monoclinic Bi₅Sb₇ (Cm, no. 8), (010) slab, 19.9 Å thick by BEEF-vdW -> ionisation energy 4.61 eV
orthorhombic MgCu₂SiS₄ (Pmn2₁, no. 31), substitutional molybdenum impurity at the magnesium site, substituted fraction x = 1/4 by LDA+U -> total spin moment per cell 2.002 Bohr magnetons, maximum site-projected spin moment 1.336 Bohr magnetons
hexagonal PtSn, substitutional hafnium impurity at the tin site, substituted fraction x = 1/16 by DFT-r2SCAN -> DOS near EF (about ±0.4 eV) 0.333 states/eV per atom
rhombohedral Au₄InP₁₀ (R3m, no. 160), neutral nitrogen at an interstitial site, pure-element reservoirs, 30-atom supercell by vdW-DF-C09 (remark: doubtful: it includes the strain energy of another functional's geometry) -> formation energy 1.28 eV